1. diffusion of the pair of substitutional Nb and a vacancy on Al sites along the Σ5 (310)[001] symmetric tilt grain boundary in L12 Al3Sc: RPBE (remark: not checked against measurements) defect segregation energy, E_seg, from the Al3Sc bulk to the boundary (negative for attraction) -2.24 eV